Computed values

Compound  Symmetry  System  measured  Functional  Calculated band gap [eV]
ilmenite-type LiAsO₃  -  (11-20) face, 9.6 Å thin film  -  HSE06@PBE  4.78
TaCu₃Se₂S₂  Cmm2  -  -  HSE06 hybrid DFT  2.67
CaSrGe  Pnma  -  -  HSE06 hybrid DFT  0.84
Hf3ZrSe5S3  -  sheet  -  rev-vdW-DF2  0.54
Bi₂O₃  R-3c  (0001) face, 6.9 Å thin film  Bi2O3 (phase not stated): band gap 2.8 eV (n-type)  DFT (PBEsol)  2.09
FeCo  -  film, in (110) orientation,, thickness of about 10 Å, with substitution of the outermost Fe by Hf  -  DFT (PBE)  0.00
Mg₃CdSTe₃  Pmm2  -  -  PBE0  2.87
B₂NP  R3m  -  -  SCAN  0.36
NiRuGe₂  Pmn2₁  -  -  r2SCAN meta-GGA  0.00
alpha′-Ga₂S₃  Cc  (010) face, 6.4 Å thin film  bulk Ga2S3 (Cc): band gap 3.2 eV  HSE06@PBE  3.10
W2HfMoS4Se4  Pm  sheet, 1 layer  -  DFT-LDA  0.00
GaIn₂P₃  I-4m2  (100) face, 10.1 Å thin film  -  HSE06@PBE  1.59
CuZrTa  I4mm  (100) face, 5.8 Å thin film  -  DFT (PBE)  0.00
GaAlIn₂SSe₃  P3m1  -  -  B3LYP  1.95
KHS  P2₁/m  -  -  GLLB-SC  6.68
MoSi2-type AlAu₂  -  -  AlAu2 (phase not stated): band gap 0 eV (metallic, no gap)  DFT (PBE)  0.00
Zn₂SeTe  R3m  (11-20) face, 6.2 Å thin film  bulk ZnSe0.5Te0.5 (alloy, F-43m): band gap 2.12 eV  HSE06 hybrid DFT  2.59
GaAlN₂  P3m1  (11-20) face, 4.7 Å thin film  -  PBE0@PBE  3.59
ZrHfGe₂O₈  C222  -  -  HSE06 hybrid DFT  4.42
Al₃InZnMgO₈  Cm  -  -  HSE06+D3(BJ)-ATM  4.23
Sr₂CN₂Cl₂  C2/m  (100) face, 14.3 Å thin film  -  HSE06@PBE  4.43
Al3InGa2As6  P1  -  -  DFT (PBEsol)  0.97
SnGe  F-43m  (110) surface, 11.0 Å film, hydrogen-capped  -  DFT (PBEsol)  0.30
W₂SSe₃  C2/m  -  -  HSE06@PBE  1.36